Computed values

## gas-phase reaction MoOCl4 + Si(CH3)(OSiH3)3 → MoO(CH3)Cl3 + SiCl(OSiH3)3, second reactant: a molecular model of a methyl; surface modeled: a low-k organosilicate
ωB97M-V//ωB97X-D3(BJ) results
remark: not checked against measurements
Gibbs energy of reaction at 100 °C and 1 bar: -20.2 kJ/mol
Gibbs energy of reaction at 200 °C and 1 bar: -21.9 kJ/mol
Gibbs energy of reaction at 300 °C and 1 bar: -23.5 kJ/mol
Gibbs energy of reaction at 400 °C and 1 bar: -25.0 kJ/mol

## amorphous oxide of In and Ga in the atomic ratio 1:2, O atom (bonded to 3 Ga; 3.33 Å from the defect) at an O vacancy (charge 0; the missing O was bonded to 3 Ga; nearest metals Ga at 1.6 Å, Ga at 2.0 Å, Ga at 2.1 Å, In at 3.3 Å and Ga at 3.4 Å)
LAK on r²SCAN geometries results
remark: such values missed their lab check; a learned potential made the glass; includes a lasting rearrangement of the glass
quadrupole coupling C_Q of ¹⁷O: 5.90 MHz

## Hf (space group #194), yttrium diffusion via vacancies, substituting for Hf, as a complex with a vacant Hf site
r²SCAN results
remark: not checked against measurements
migration barrier (in all three dimensions): 1.10 eV
top of the highest hop in which the guest moves (above the lowest guest-vacancy pair): 0.47 eV
solute-vacancy binding energy (positive if they attract): 0.21 eV

## amorphous oxide of In and Zn in the atomic ratio 1:1, O atom (bonded to 3 In and 1 Zn at 2.05 to 2.31 Å), no defects, quench #7
r²SCAN with semicore states results
remark: such values missed their lab check; a learned potential made the glass
quadrupole coupling C_Q of ¹⁷O: -1.94 MHz

## an O vacancy near the interface of HfSiO4 on Si(001), 4.0 Å into the amorphous HfSiO4 from interface 1, the upper (001) face of Si against HfSiO4, at a site bonded to 2 Hf + 1 Si
HSE results
remark: one site in one model; this method missed its lab check
isotropic Hf-177 hyperfine coupling of the atom with the most spin (charge state +1): 419.9 MHz

## amorphous Ga-Zn oxide (Ga:Zn = 5:1), H atom (of a hydroxyl; nearest O at 0.997 and 1.71 Å; its O has Ga at 1.86 Å (which has 5 O), Ga at 1.94 Å (5 O)) at interstitial H (charge +1; as a hydroxyl; nearest metals Ga at 2.3 Å, Ga at 2.3 Å, Ga at 2.5 Å, Ga at 3.3 Å and Ga at 3.3 Å)
LAK on r²SCAN geometries results
remark: such values missed their lab check, which had only other elements; a learned potential made the glass
quadrupole coupling C_Q of ²H: 0.196 MHz
field-gradient asymmetry η: 0.20

## β-phase Si₃N₄ (0001) surface with areal densities of 6.0 NH₂/nm² and 6.0 NH/nm², band of the scissor of NH2 bonded to Hf and Si (mixed with the scissor of NH2 bonded to Hf; 4 modes per cell) at the reacting site before the step N-HfCl2(NH2)* + NH3 → N-HfCl(NH2)2* + HCl (earlier: HfCl4 binds at N-H and loses Cl as HCl, then NH3 replaces the grafted group's Cl with NH2, releasing HCl), cell area 1.5 nm²
rev-vdW-DF2 results
remark: not checked against measurements
infrared intensity (per cell, field normal to the surface): 30 km/mol

## substitutional Mn on the B site (Mn_B) in freestanding monolayer h-BN
rev-vdW-DF2 results
most stable charge with Fermi level in mid gap: 0.00 e

## Ti2N (space group P42/mnm), interstitial Pd
r²SCAN results
remark: not checked against measurements
solution energy (against bulk Pd): 3.76 eV

## Pd₂Si (space group #189), Co_Pd, lowest-energy inequivalent site
r²SCAN results
remark: not checked against measurements
solution energy (against bulk Co and bulk Pd): 0.98 eV

## subsurface N_i in Ru(101̄1), N in its lowest-energy position at depths up to 2.15 Å, 1.5 atoms nm⁻²
rev-vdW-DF2 results
largest displacement of a host atom: 0.53 Å
strain energy of the host lattice: 1.64 eV

## free-standing (101)-oriented anatase TiO₂ film (I41/amd, 6 cation layers thick), bare 2×1 supercell of 39 Å² with 1 Ce substituting for Ti, dopants in cation layer 2 from the surface
r²SCAN+rVV10 results
remark: not checked against measurements
mean change on doping in the bond vectors of cation layer 1 (counted from the face near the dopants): 0.04 Å
mean change on doping in the bond vectors of cation layer 2 (counted from the face near the dopants): 0.21 Å
mean change on doping in the bond vectors of cation layer 3 (counted from the face near the dopants): 0.09 Å
mean change on doping in the bond vectors of cation layer 4 (counted from the face near the dopants): 0.03 Å
mean change on doping in the bond vectors of cation layer 5 (counted from the face near the dopants): 0.01 Å
mean change on doping in the bond vectors of cation layer 6 (counted from the face near the dopants): 0.01 Å

## t-phase Hf₀.₅Zr₀.₅O₂ (space group P42/nmc) with 9.38 cation% Ga and 9.38 cation% P, zero external stress, random alloy modelled by one Hf₁₃Zr₁₃Ga₃P₃O₆₄ SQS
r²SCAN+rVV10 results
remark: not checked against measurements; the tetragonal cell is distorted, and is tetragonal only on average
mean optical permittivity: 4.64

## substrate-free film of 7 cation layers cut parallel to (0001) from a wurtzite-type GaN crystal (P63mc), 2×2 surface unit cell (35 Å²) with 3 each of OH⁻ and H⁺ adsorbed on the positive and negative sides, respectively
r²SCAN+rVV10 results
remark: not checked against measurements
surface stress along the cell's 6.37 Å edge (positive if tensile): 1.91 N/m
surface stress perpendicular to the cell's 6.37 Å edge (positive if tensile): 1.34 N/m
magnitude of the shear surface stress along the cell's 6.37 Å edge: 0.01 N/m

## vacant As site close to the coherent, pseudomorphic Al₀.₂₅Ga₀.₇₅As/GaAs(001) interface, 2.1 Å into Al₀.₂₅Ga₀.₇₅As from interface no. 1, site having 1 Al and 3 Ga atoms as bonding partners
r²SCAN results
remark: one site in one model; the same calculation in HSE06 missed its lab check
effective correlation energy U (charge +2): -0.23 eV
effective correlation energy U (charge +1): 0.86 eV

## amorphous InGaZnO₄ cooled from the melt at 3 K/ps, O atom (of those within 4 Å) whose 1s level changes most at an O vacancy (charge +2)
r²SCAN with a full core hole results
remark: such values missed their lab check; a learned potential made the glass; some sites aren't minima in HSE06; some sites include a lasting rearrangement of the glass
shift of the onset of the O K-edge absorption (relative to the same atom without the defect, mean over the 4 sites where it's bonded to 2 In and 2 Ga): 0.26 eV
shift of the onset of the O K-edge absorption (relative to the same atom without the defect, mean over the 5 sites where it's bonded to 2 In, 1 Ga and 1 Zn): 0.29 eV
shift of the onset of the O K-edge absorption (relative to the same atom without the defect, mean over the 3 sites where it's bonded to 3 In): -0.70 eV
shift of the onset of the O K-edge absorption (relative to the same atom without the defect, mean over the 3 sites where it's bonded to 1 In, 2 Ga and 1 Zn): 0.40 eV
shift of the onset of the O K-edge absorption (relative to the same atom without the defect, mean over the 4 sites where it's bonded to 1 In, 1 Ga and 1 Zn): -0.44 eV
shift of the onset of the O K-edge absorption (relative to the same atom without the defect, mean over the 4 sites where it's bonded to 1 In, 1 Ga and 2 Zn): -0.05 eV